DFT results

hybrid DFT (HSE06) predicts that a defect pair of Y at the Hf position and B at the Si position (Y_Hf–B_Si) in zircon-type hafnium(IV) silicate (charge -1, spin 1/2, about Cs symmetry, nucleus: O with 1 B at 1.49 Å and 2 Hf at 2.21 to 2.45 Å, 2.04 Å from the atom with the most spin) has a ¹⁷O HFC principal value Aii (lowest in magnitude) of 14.1 MHz, a ¹⁷O principal hyperfine coupling constant (middle by magnitude) of 14.4 MHz, a ¹⁷O principal hyperfine coupling constant (largest in magnitude) of -218 MHz and a core-polarization contribution to the ¹⁷O isotropic hyperfine coupling constant of 65.5 MHz.
hybrid DFT (HSE06) predicts that Ca on Y's site next to interstitial H in cubic Y2O3 (Ia-3) (charge -1, spin 1/2, on the Y site with 6 O at a mean 2.28 Å, about C1 symmetry, nucleus: O with 4 Y at 2.26 to 2.31 Å and 1 H at 2.51 Å, 2.51 Å from the atom with the most spin) (remark: this charge is never the stable one) has a ¹⁷O HFC principal value Aii (lowest in magnitude) of -6.35 MHz, a ¹⁷O principal hyperfine coupling constant (middle by magnitude) of -6.51 MHz, a ¹⁷O principal hyperfine coupling constant (largest in magnitude) of -32.2 MHz and a core-polarization contribution to the ¹⁷O isotropic hyperfine coupling constant of 7.12 MHz.
hybrid DFT (HSE06) gives Cu on Zn's site next to Si on Zn's site in wurtzite ZnO (P63mc) (charge +2, spin 1/2, about C1 symmetry, nucleus: O with 1 Cu at 1.89 Å and 3 Zn at 1.96 to 2.01 Å, 1.89 Å from the atom with the most spin) a ¹⁷O HFC principal value Aii (lowest in magnitude) of -21.7 MHz, a ¹⁷O principal hyperfine coupling constant (middle by magnitude) of -21.8 MHz, a ¹⁷O principal hyperfine coupling constant (largest in magnitude) of -73.0 MHz and a core-polarization contribution to the ¹⁷O isotropic hyperfine coupling constant of 13.6 MHz.
hybrid DFT (HSE06) predicts that a defect pair of N at the O position and N at the O position (N_O–N_O) in hexagonal lanthanum sesquioxide (charge +3, spin 1/2, on the O site with 4 La at a mean 2.39 Å and the O site with 4 La at a mean 2.39 Å, about Ci symmetry, nucleus: O with 6 La at 2.35 to 2.87 Å, 4.58 Å from the atom with the most spin, mean of 2 alike) has a ¹⁷O HFC principal value Aii (lowest in magnitude) of 0.04 MHz, a ¹⁷O principal hyperfine coupling constant (middle by magnitude) of -0.23 MHz, a ¹⁷O principal hyperfine coupling constant (largest in magnitude) of -2.34 MHz and a core-polarization contribution to the ¹⁷O isotropic hyperfine coupling constant of 0.43 MHz.
hybrid DFT (HSE06) predicts that a defect pair of S at the O position and Mg at the Si position (S_O–Mg_Si) in quartz (silicon(IV) oxide) (P3₂21, No. 154) (charge -1, spin 1/2, about C1 symmetry, nucleus: O with 2 Si at 1.61 Å, 3.45 Å from the atom with the most spin) has a ¹⁷O HFC principal value Aii (lowest in magnitude) of -1.51 MHz, a ¹⁷O principal hyperfine coupling constant (middle by magnitude) of -1.54 MHz, a ¹⁷O principal hyperfine coupling constant (largest in magnitude) of -3.74 MHz and a core-polarization contribution to the ¹⁷O isotropic hyperfine coupling constant of 0.39 MHz.
hybrid DFT (HSE06) predicts that Ca on Al's site next to Mg on Al's site in alpha-Al2O3 (R-3c) (charge -1, spin 1/2, about C1 symmetry, nucleus: O with 4 Al at 1.86 to 1.98 Å, 4.93 Å from the atom with the most spin) has a ¹⁷O HFC principal value Aii (lowest in magnitude) of -0.01 MHz, a ¹⁷O principal hyperfine coupling constant (middle by magnitude) of 0.03 MHz, a ¹⁷O principal hyperfine coupling constant (largest in magnitude) of -9.83 MHz and a core-polarization contribution to the ¹⁷O isotropic hyperfine coupling constant of 2.55 MHz.
hybrid DFT (HSE06) predicts that Hg on Sn's site in rutile SnO2 (P42/mnm) (charge 0, spin 1, about D2h symmetry, nucleus: O with 2 Sn at 2.04 to 2.05 Å and 1 Hg at 2.17 Å, 2.17 Å from the atom with the most spin, mean of 4 alike) has a ¹⁷O HFC principal value Aii (lowest in magnitude) of -8.39 MHz, a ¹⁷O principal hyperfine coupling constant (middle by magnitude) of -8.98 MHz, a ¹⁷O principal hyperfine coupling constant (largest in magnitude) of -70.6 MHz and a core-polarization contribution to the ¹⁷O isotropic hyperfine coupling constant of 17.3 MHz.
hybrid DFT (HSE06) gives a defect pair of S at the O position and S at the O position (S_O–S_O) in β-gallium sesquioxide (charge +1, spin 1/2, on the O site with 3 Ga at a mean 1.91 Å and the O site with 3 Ga at a mean 1.91 Å, about Ci symmetry, nucleus: O with 3 Ga at 1.84 to 1.93 Å, 3.15 Å from the atom with the most spin, mean of 2 alike) (remark: this charge is never the stable one) a ¹⁷O HFC principal value Aii (lowest in magnitude) of -18.2 MHz, a ¹⁷O principal hyperfine coupling constant (middle by magnitude) of -18.3 MHz, a ¹⁷O principal hyperfine coupling constant (largest in magnitude) of -31.2 MHz and a core-polarization contribution to the ¹⁷O isotropic hyperfine coupling constant of 3.15 MHz.
hybrid DFT (HSE06) predicts that a defect pair of N at the O position and Li at the Mg position (N_O–Li_Mg) in magnesium monoxide (Fm3̄m, No. 225) (charge +1, spin 1/2, about C1 symmetry, nucleus: O with 6 Mg at 2.09 to 2.14 Å, 2.79 Å from the atom with the most spin) (remark: this charge is never the stable one) has a ¹⁷O HFC principal value Aii (lowest in magnitude) of 1.42 MHz, a ¹⁷O principal hyperfine coupling constant (middle by magnitude) of 1.57 MHz, a ¹⁷O principal hyperfine coupling constant (largest in magnitude) of -5.76 MHz and a core-polarization contribution to the ¹⁷O isotropic hyperfine coupling constant of 1.75 MHz.
hybrid DFT (HSE06) predicts that a defect pair of Cu in an interstitial position and La at the Hf position (Cuᵢ–La_Hf) in monoclinic hafnium(IV) oxide (P2₁/c, No. 14) (charge -1, spin 1/2, about C1 symmetry, nucleus: O with 4 Hf at 2.08 to 2.32 Å and 1 Cu at 2.23 Å, 2.23 Å from the atom with the most spin) (remark: this charge is never the stable one) has a ¹⁷O HFC principal value Aii (lowest in magnitude) of -47.5 MHz, a ¹⁷O principal hyperfine coupling constant (middle by magnitude) of -47.6 MHz, a ¹⁷O principal hyperfine coupling constant (largest in magnitude) of -81.4 MHz and a core-polarization contribution to the ¹⁷O isotropic hyperfine coupling constant of 8.50 MHz.
hybrid DFT (HSE06) predicts that a defect pair of W at the Hf position and Mg at the Hf position (W_Hf–Mg_Hf) in hafnium zirconate (Pc, No. 7) (polar orthorhombic phase, Hf and Zr in alternate (001) planes, charge +1, spin 1/2, about C1 symmetry, nucleus: O with 2 Zr at 2.06 to 2.18 Å, 1 Hf at 2.07 Å and 1 Mg at 2.38 Å, 2.81 Å from the atom with the most spin) has a ¹⁷O HFC principal value Aii (lowest in magnitude) of -1.67 MHz, a ¹⁷O principal hyperfine coupling constant (middle by magnitude) of -1.76 MHz, a ¹⁷O principal hyperfine coupling constant (largest in magnitude) of -14.0 MHz and a core-polarization contribution to the ¹⁷O isotropic hyperfine coupling constant of 3.14 MHz.
hybrid DFT (HSE06) gives Mn at the Zr position (Mn_Zr) in monoclinic zirconium(IV) oxide (charge +1, spin 2, about C1 symmetry, nucleus: O with 1 Mn at 2.05 Å and 2 Zr at 2.36 to 2.37 Å, 2.05 Å from the atom with the most spin) a ¹⁷O HFC principal value Aii (lowest in magnitude) of 18.7 MHz, a ¹⁷O principal hyperfine coupling constant (middle by magnitude) of 20.5 MHz, a ¹⁷O principal hyperfine coupling constant (largest in magnitude) of -77.0 MHz and a core-polarization contribution to the ¹⁷O isotropic hyperfine coupling constant of 26.9 MHz.
hybrid DFT (HSE06) gives Sn on Ga's site next to Zn on Ga's site in InGaZnO4 (P2/m) (Ga and Zn ordered in rows, charge +1, spin 1/2, about C1 symmetry, nucleus: O with 2 Ga at 1.90 to 2.15 Å and 2 Zn at 1.97 to 2.02 Å, 2.65 Å from the atom with the most spin) a ¹⁷O HFC principal value Aii (lowest in magnitude) of -0.79 MHz, a ¹⁷O principal hyperfine coupling constant (middle by magnitude) of -0.86 MHz, a ¹⁷O principal hyperfine coupling constant (largest in magnitude) of -29.2 MHz and a core-polarization contribution to the ¹⁷O isotropic hyperfine coupling constant of 7.79 MHz.
hybrid DFT (HSE06) gives Cr at the Ti position (Cr_Ti) in rutile titanium(IV) oxide (charge +1, spin 1/2, about C1 symmetry, nucleus: O with 1 Cr at 1.62 Å and 2 Ti at 2.22 Å, 1.62 Å from the atom with the most spin) a ¹⁷O HFC principal value Aii (lowest in magnitude) of 2.02 MHz, a ¹⁷O principal hyperfine coupling constant (middle by magnitude) of 8.41 MHz, a ¹⁷O principal hyperfine coupling constant (largest in magnitude) of 27.5 MHz and a core-polarization contribution to the ¹⁷O isotropic hyperfine coupling constant of -20.1 MHz.
hybrid DFT (HSE06) predicts that a defect pair of Si at the Ge position and As at the Ge position (Si_Ge–As_Ge) in rutile germanium(IV) oxide (P4₂/mnm, No. 136) (charge 0, spin 1/2, about C2v symmetry, nucleus: O with 2 Ge at 1.87 to 1.90 Å and 1 As at 1.95 Å, 1.95 Å from the atom with the most spin, mean of 2 alike) (remark: this charge is never the stable one) has a ¹⁷O HFC principal value Aii (lowest in magnitude) of -88.6 MHz, a ¹⁷O principal hyperfine coupling constant (middle by magnitude) of -89.0 MHz, a ¹⁷O principal hyperfine coupling constant (largest in magnitude) of -137 MHz and a core-polarization contribution to the ¹⁷O isotropic hyperfine coupling constant of 11.6 MHz.